Calculated properties

InHf3F15 (R-3c) / r2SCAN / phonon cutoff frequency: 648 1/cm / arithmetic mean of the phonon frequencies: 293 1/cm / ΘD from the first moment of the phonon DOS: 562 K / largest phonon DOS gap: 29 1/cm / zero-point energy (ZPE): 54.5 meV per atom / specific heat cv at 298 K: 0.420 J/(g K)
Mn(SO4)F (C2/c) / r2SCAN+U (remark: has imaginary modes; may be too low, without LO-TO splitting) / phonon cutoff frequency: 1204 1/cm
triclinic rubidium niobate / r2SCAN / phonon cutoff frequency: 886 1/cm / highest long-wavelength LO phonon frequency ωLO: 880 1/cm / arithmetic mean of the phonon frequencies: 318 1/cm / ΘD from the first moment of the phonon DOS: 611 K / largest phonon DOS gap: 36 1/cm / zero-point energy (ZPE): 59.2 meV per atom
K2GeF6 (P-3m1) / r2SCAN / phonon cutoff frequency: 646 1/cm / highest long-wavelength LO phonon frequency ωLO: 646 1/cm / arithmetic mean of the phonon frequencies: 271 1/cm / ΘD from the first moment of the phonon DOS: 520 K / largest phonon DOS gap: 86 1/cm / zero-point energy (ZPE): 50.4 meV per atom
Gd5In3O (I4/mcm) / r2SCAN / phonon cutoff frequency: 385 1/cm / arithmetic mean of the phonon frequencies: 122 1/cm / ΘD from the first moment of the phonon DOS: 234 K / largest phonon DOS gap: 184 1/cm / zero-point energy (ZPE): 22.7 meV per atom / specific heat cv at 298 K: 0.188 J/(g K)
BiCu(PO4)2 (P2_1/m) / r2SCAN (remark: has imaginary modes; may be too low, without LO-TO splitting) / phonon cutoff frequency: 1091 1/cm
niobium oxytrifluoride (Aem2) / r2SCAN+rVV10 / phonon cutoff frequency: 1037 1/cm / highest long-wavelength LO phonon frequency ωLO: 1036 1/cm / arithmetic mean of the phonon frequencies: 325 1/cm / ΘD from the first moment of the phonon DOS: 624 K / largest phonon DOS gap: 59 1/cm / zero-point energy (ZPE): 60.5 meV per atom
LiSrAs (Pnma) / r2SCAN / phonon cutoff frequency: 367 1/cm / highest long-wavelength LO phonon frequency ωLO: 366 1/cm / arithmetic mean of the phonon frequencies: 181 1/cm / ΘD from the first moment of the phonon DOS: 347 K / largest phonon DOS gap: 63 1/cm / zero-point energy (ZPE): 33.7 meV per atom